Crystal; Space group; Case; Method; Remark; Result
monoclinic Ga2O3; -; nitrogen–silicon defect pair (N_O–Si_Ga), charge 0, at a 4-fold site of O and a 4-fold site of Ga, Cs symmetry, local vibrational mode: the 3rd highest of 4; r²SCAN; "its lab check passed, but had no case like this; may lie within the host's longitudinal optical band"; "harmonic wavenumber ν̃ 831 cm^-1; harmonic frequency with the defect's ²⁸Si replaced by ³⁰Si 826 cm^-1; ν̃_harm (¹⁴N → ¹⁵N at the defect's N) 830 cm^-1"
non-crystalline GeSe; -; reaction Ge-Ge + H2 → Ge-H + H-Ge of one molecule with one Ge-Ge bond, for one 2.55 Å bond taken as typical, between an attacked Ge with 2 Se and 2 Ge nearest neighbours and a leaving Ge with 3 Se and 1 Ge at 105°, 115° and 132° to the bond; PBE0-D3(BJ) on r2SCAN+rVV10 geometries; "the same calculation in r2SCAN+rVV10 missed its lab check on reaction energies; a learned potential made the glass; includes a lasting rearrangement of the glass"; ΔE_r with respect to the isolated gas molecule and the empty glass host (exothermic if < 0) 0.43 eV
the sublimation In2(C7H16NO)2(tBu)4(s) → In2(C7H16NO)2(tBu)4(g) (C7H16NO has SMILES CC(C)(C)NCCC[O-]); -; molecular crystal, space group C2/c, 4 formula units per primitive cell, hypothetical packing copied from the Ga analogue, an ordered model of a disordered crystal; PBE0-D4//rev-vdW-DF2; the same calculation in rev-vdW-DF2 missed its lab check on differences between like compounds; "static sublimation energy without vibrational contributions 141.6 kJ/mol; heat of sublimation at 298 K (approximated as static energy − 2RT) 136.6 kJ/mol; D4 contribution to ΔE_sub (static) 164.1 kJ/mol"
hydroxylated α-Al2O3(0001), with 15.3 bridging OH per nm²; -; "reaction O-H* + (O)2SiH(NMe2)* → (O)3SiH* + HNMe2 (later ligand exchange; following O-H* + SiH(NMe2)3 → O-SiH(NMe2)2* + HNMe2 and then O-H* + O-SiH(NMe2)2* → (O)2SiH(NMe2)* + HNMe2; the grafted Si is bonded to two O of the surface), 1.37 nm² cell"; rev-vdW-DF2//r2SCAN+rVV10; "not checked against measurements; the by-product is still bonded"; "ΔE_r to the adsorbed state, before desorption -0.10 eV; energy required to desorb the gaseous product 0.54 eV"
bare W(110); -; band of the antisymmetric deformation of CH3 bonded to Si (2 modes per cell) at the reacting site after the step SiMe3(NMe2) → SiMe3* + NMe2*, 1.1 nm² cell; PBEsol; "such values missed their lab check in r2SCAN+rVV10; the product may have lower forms"; mean harmonic wavenumber weighted by IR intensity 1367 cm^-1
polar orthorhombic HfO2; #29; lanthanum–zirconium defect pair (La_Hf–Zr_Hf), charge 0, spin 1/2, about C1 symmetry, nucleus: La with 8 O at 2.29 to 2.97 Å, part of the defect, 2.32 Å from the atom with the most spin; PBEsol on HSE06 geometries; "a lower, rearranged state exists; the electron may be partly the host's own"; spin density integrated over the atom's Voronoi cell 0.035 electrons
amorphous In2O3; -; "O atom (bonded to 3 In; 3.26 Å from the defect) at interstitial H (charge -1; as H on metal; nearest metals In at 1.8 Å, In at 2.0 Å, In at 2.9 Å, In at 3.1 Å and In at 3.1 Å)"; r²SCAN; "such values missed their lab check; a learned potential made the glass; usually not the lowest form at this charge; includes a lasting rearrangement of the glass"; "¹⁷O NMR quadrupolar coupling parameter C_Q 3.75 MHz; asymmetry parameter of the nuclear quadrupole interaction 0.78"
transition state of the gas-phase oxidative addition Rh(C2H4)2(acac) + SiH2Cl2 → RhH(SiHCl2)(C2H4)2(acac); -; "singlet path; acac: acetylacetonate"; ωB97X-D3(BJ); -; "magnitude of ν_imag 69 cm^-1; net Hirshfeld charge on the first reactant moiety 0.09 e"
cubic diamond (C); -; aluminum–carbon defect pair (Al_C–C_i), minimum-energy configuration at every charge state; r²SCAN; -; "Ω_rel at q = 0 19.4 Å3; minimum dE_f/dε over defect orientations for biaxial tensile strain in the (001) plane, charge state 0 -1257 meV/%; (dE_f/dε_∥)_max over orientations, (001) biaxial strain, tension positive, q = 0 -705 meV/%; strain derivative of the defect formation energy for uniaxial stress along [110] (tensile strain positive), charge state 0, minimum over defect orientations -662 meV/%; strain sensitivity of the defect formation energy under [110] uniaxial tensile stress, signed maximum over orientations (q = 0) -292 meV/%"
oxidation by aqueous H2O2 of the Si–H bond in SiGe modeled as a Si(GeH3)2(SiH3)–H cluster; -; 3 additional H2O treated explicitly, etchant at 1 mol dm⁻³, oxidation in one elementary step as an alternative to the lowest route found; ωB97M-V/C-PCM//B3LYP-D4; this method missed its lab check; Gibbs free energy barrier at 25 °C (largest rise from the reactants or any preceding minimum) 153.8 kJ/mol
amorphous In-Ga-Zn-O (In:Ga:Zn = 2:3:1); -; "O atom (bonded to 1 In, 1 Ga and 1 Zn; 2.85 Å from the defect) at an O vacancy (charge +2; the missing O was bonded to 2 In, 1 Ga and 1 Zn; nearest metals In at 2.1 Å, Ga at 2.2 Å, In at 2.3 Å, Zn at 2.6 Å and In at 3.2 Å)"; HSE06 on r2SCAN geometries; "such values missed their lab check; a learned potential made the glass"; ¹⁷O NMR quadrupolar coupling parameter C_Q 3.39 MHz
amorphous In-Ga-Zn oxide (In:Ga:Zn = 3:2:1); -; "O atom (of a hydroxyl; neighbours Ga at 1.93 Å (which has 5 O), In at 2.23 Å (6 O); H at 0.987 Å; 0.99 Å from the defect) at interstitial H (charge +1; as a hydroxyl; nearest metals Ga at 2.4 Å, In at 2.6 Å, Ga at 2.7 Å, Ga at 3.1 Å and Ga at 3.2 Å)"; LAK on r2SCAN geometries; "such values missed their lab check; a learned potential made the glass; includes a lasting rearrangement of the glass"; "¹⁷O NMR quadrupolar coupling parameter C_Q 5.93 MHz; asymmetry parameter of the nuclear quadrupole interaction 0.71"
clean (101)-oriented anatase-type TiO2 surface; -; O atom (bonded to H and C, and to Ti of the surface) of intact adsorbed EtOH, θ = 0.86 nm⁻²; r2SCAN ΔSCF on r2SCAN+rVV10 geometries; -; "O 1s core ionization energy (relative to the vacuum level of the surface with no adsorbate, calibrated using one experimental peak) 538.86 eV; oxygen 1s core-electron binding energy shift (ΔCEBE) from the same level in the substrate 3.27 eV; initial-state contribution to the O 1s core-level shift relative to the substrate peak 1.24 eV; final-state relaxation term in BE(O 1s) − BE(substrate O 1s) 2.03 eV"
monoclinic ZrO2; #14; carbon–germanium defect pair (C_O–Ge_Zr), charge +1, spin 1/2, on the O site with 4 Zr at a mean 2.21 Å, about C1 symmetry, nucleus: Zr with 7 O at 2.02 to 2.33 Å, 3.24 Å from the atom with the most spin; HSE06; "this charge is never the stable one; the isotropic part is numerically unsure by about 3 MHz; the isotropic part lacks core polarization"; a_iso(⁹¹Zr) -7.96 MHz
ceria (CeO2); -; oxygen vacancy, charge +2, atom: O with 4 Ce at 2.30 to 2.50 Å, 2.5 Å from the defect; r2SCAN ΔSCF; such values missed their lab check; "ΔE_B(O 1s) relative to the perfect crystal 0.28 eV; O 1s BE shift due to initial-state effects, relative to the perfect lattice 0.28 eV; screening contribution to the O 1s binding-energy shift with respect to the pristine crystal 0.00 eV"
pristine Rh(111); -; "band of the C-H stretch of CH bonded to two C and Rh (the lower in wavenumber of 2 such; one mode per cell) at the reacting site after the step RuCp2 → Ru(C5H5)* + C5H5*, 1.0 nm² per periodic cell"; rev-vdW-DF2; the product may have lower forms; average length of the bonds undergoing the stretching vibration 1.098 Å
BN; #216; magnesium–vacancy defect pair (Mg_B–V_N), charge -1, spin 1/2, about Cs symmetry, nucleus: Mg with 3 N at 1.93 to 1.95 Å, part of the defect, 2.28 Å from the atom with the most spin; PBEsol on HSE06 geometries; -; "²⁵Mg nuclear quadrupole coupling constant -10.9 MHz; spin density integrated over the atom's Voronoi cell 0.082 electrons"
dissociation of adsorbed CO into C and O adatoms on Mo(110) with 6.2 preadsorbed Br atoms per nm²; -; slab cell with a surface area of 1.12 nm²; RPBE//rev-vdW-DF2; not checked against measurements; reaction energy with each species adsorbed separately -1.09 eV
interstitial O near the interface of non-crystalline Al2O3 on β-Ga2O3(-201); -; 0.7 Å into the β-Ga2O3 from interface 1, bonded to 1 Al + 1 Ga + 1 O at charge +1, bonded to 3 Al at charge -2; HSE06; one site in one model; "net spin magnetic moment in charge state +1 1 μB; nearest-neighbour distance of the O atom (O–O), q = +1 1.290 Å; partial charge of the oxygen atom from intrinsic atomic orbitals, charge state +1 -0.16 e; largest atomic Hirshfeld spin population, on O, charge state +1 0.44 μB"
amorphous In-Ga-Zn oxide (In:Ga:Zn = 1:1:4); -; "O atom (of a hydroxyl; neighbours Zn at 1.99 Å (which has 4 O), Ga at 2.01 Å (4 O), Zn at 2.25 Å (4 O); H at 0.992 Å; 0.99 Å from the defect) at interstitial H (charge +1; as a hydroxyl; nearest metals Zn at 2.4 Å, Ga at 2.4 Å, Zn at 2.6 Å, In at 2.7 Å and Ga at 3.3 Å), 1 eV broadening, energy scale calibrated to ZnO's measured peak"; r2SCAN with a full core hole; "not checked against measurements; a learned potential made the glass; includes a lasting rearrangement of the glass"; O K-edge peak absorption cross section (single peak) 1.79 Mb
additional Co atom in BPSG containing three B and two P atoms for every 14 Si atoms; -; net charge 0, mean of the cells; r²SCAN; the glass is a bond-switching model; "QTAIM charge of Co at the transition state of migration 0.85 e; total magnetization at the diffusion saddle point 3 μB; nearest-neighbour distance of Co at the migration saddle point 1.99 Å; E_strain(TS) of the amorphous host, migration 4.44 eV"
interstitial H near the interface of amorphous Al2O3 on amorphous SiO2; -; 3.6 Å into the amorphous SiO2 from interface 1, bonded to 1 O at charge +1, bonded to 1 Si at charge -1; HSE06; "one site in one model; a metastable level; its depth differs with its charge; this method missed its lab check; includes rebonding"; mass-weighted atomic displacement on charge capture or emission, ΔQ (0/-1) 8.9 amu^½ Å
intermediate in the gas-phase exchange of ligands between W(CH3)6 and Zn(C2H5)2 to give W(C2H5)(CH3)5 and Zn(C2H5)(CH3); -; on the singlet surface, new bonds made with the old ones still present; r2SCAN-D4//ωB97X-D3(BJ); not checked against measurements; relative enthalpy ΔH at 298 K (isolated reactants taken as zero) -4.0 kJ/mol
alpha-quartz SiO2; #154; arsenic–carbon defect pair (As_Si–C_O), spin state with total moment 2 μB for defect charge +3 and 1 μB for defect charge +2, metastable form of the defect at charge +2; HSE06; "it has rearranged away from the named sites; one charge is never the lowest (negative U); the same atoms are lower as another defect; the spin is unsure; the pair isn't bound at some charges; an unsure charge correction; such values missed their lab check"; "Franck–Condon relaxation energy in charge state +3 after a vertical transition from charge state +2 1.33 eV; S_HR in charge state +3, from the geometry of charge state +2 47; ħΩ (charge +3, +3/+2 configuration coordinate) 23 meV; Franck–Condon relaxation energy in charge state +2 after a vertical transition from charge state +3 1.63 eV; S_HR in charge state +2, from the geometry of charge state +3 46; ħΩ (charge +2, +3/+2 configuration coordinate) 30 meV"